{"compound": "hcp zirconium (11-20)", "system": "t_film = 6.5 Å", "method": "PBE", "nearest-neighbor distance averaged over all atoms [Å]": 3.052, "slab thickness between the outermost nuclei [Å]": 4.535, "smallest interatomic separation [Å]": 3.052}
{"compound": "ordered In0.2Ga0.4Al0.4Sb (100)", "space_group": "Imm2", "system": "t_film = 8.9 Å", "method": "PBE", "nearest-neighbor distance averaged over all atoms [Å]": 2.695, "slab thickness between the outermost nuclei [Å]": 7.422, "smallest interatomic separation [Å]": 2.665}
{"compound": "In4GaP5", "space_group": "Imm2", "system": "(100) surface, 8.2 Å film", "method": "PBEsol", "nearest-neighbor distance averaged over all atoms [Å]": 2.451, "slab thickness between the outermost nuclei [Å]": 6.785, "smallest interatomic separation [Å]": 2.322}
{"compound": "CoCu (11-20)", "space_group": "P-6m2", "system": "t_film = 7.4 Å", "method": "PBEsol", "nearest-neighbor distance averaged over all atoms [Å]": 2.363, "slab thickness between the outermost nuclei [Å]": 6.148, "smallest interatomic separation [Å]": 2.302}
{"compound": "IrPtAu2 (11-20)", "space_group": "P-6m2", "system": "t_film = 8.3 Å", "method": "LDA", "nearest-neighbor distance averaged over all atoms [Å]": 2.610, "slab thickness between the outermost nuclei [Å]": 7.063, "smallest interatomic separation [Å]": 2.461}
{"compound": "δ-gallium selenide", "space_group": "P63mc", "system": "nanosheet, 3 layers thick", "method": "PBE+D3(BJ)", "nearest-neighbor distance averaged over all atoms [Å]": 2.461, "out-of-plane distance between the outermost atoms [Å]": 20.73, "average layer-to-layer distance [Å]": 7.958}
{"compound": "4H-CdI2", "space_group": "P63mc", "system": "sheet, 3 layers", "method": "PBE+D3(BJ)", "nearest-neighbor distance averaged over all atoms [Å]": 2.999, "out-of-plane distance between the outermost atoms [Å]": 17.20, "average layer-to-layer distance [Å]": 6.865}
{"compound": "titanium orthosilicate (TiSiO4)", "space_group": "Cmmm", "system": "(100)-oriented surface, t_film = 12.5 Å", "method": "PBEsol", "nearest-neighbor distance averaged over all atoms [Å]": 1.785, "slab thickness between the outermost nuclei [Å]": 12.07, "smallest interatomic separation [Å]": 1.685}
{"compound": "Ga3AsSb2 (11-20)", "space_group": "P3m1", "system": "t_film = 6.3 Å", "method": "PBEsol", "nearest-neighbor distance averaged over all atoms [Å]": 2.549, "slab thickness between the outermost nuclei [Å]": 4.901, "smallest interatomic separation [Å]": 2.433}
{"compound": "CoNiSi2", "space_group": "P21", "system": "(100) surface, 8.8 Å film", "method": "PBEsol", "nearest-neighbor distance averaged over all atoms [Å]": 2.246, "slab thickness between the outermost nuclei [Å]": 7.833, "smallest interatomic separation [Å]": 2.188}
{"compound": "half-Heusler ScPdSb (110)", "system": "t_film = 11.1 Å", "method": "PBEsol", "nearest-neighbor distance averaged over all atoms [Å]": 2.662, "slab thickness between the outermost nuclei [Å]": 9.173, "smallest interatomic separation [Å]": 2.564}
{"compound": "CoAg2Cu (100)", "space_group": "Ama2", "system": "t_film = 4.3 Å", "method": "PBEsol", "nearest-neighbor distance averaged over all atoms [Å]": 2.491, "slab thickness between the outermost nuclei [Å]": 2.396, "smallest interatomic separation [Å]": 2.161}
{"compound": "RbSmTe2 (11-20)", "space_group": "R-3m", "system": "t_film = 4.6 Å", "method": "PBEsol", "nearest-neighbor distance averaged over all atoms [Å]": 3.158, "slab thickness between the outermost nuclei [Å]": 2.614, "smallest interatomic separation [Å]": 3.002}
{"compound": "Ba2CuO3 (001)", "space_group": "Immm", "system": "t_film = 19.4 Å", "method": "PBEsol", "nearest-neighbor distance averaged over all atoms [Å]": 2.183, "slab thickness between the outermost nuclei [Å]": 16.77, "smallest interatomic separation [Å]": 1.889}
{"compound": "In3Al2GaSe3Te3", "system": "nanosheet", "method": "PBEsol", "nearest-neighbor distance averaged over all atoms [Å]": 2.610, "out-of-plane distance between the outermost atoms [Å]": 5.222, "a-axis length [Å]": 6.922, "average bond length from Ga to its 4 closest atoms [Å]": 2.591, "average bond length from Al to its 4 closest atoms [Å]": 2.546}
{"compound": "ordered Hf0.5Ti0.5O2 (110)", "space_group": "I41/amd", "system": "t_film = 7.1 Å", "method": "PBEsol", "nearest-neighbor distance averaged over all atoms [Å]": 1.866, "slab thickness between the outermost nuclei [Å]": 6.731, "smallest interatomic separation [Å]": 1.802}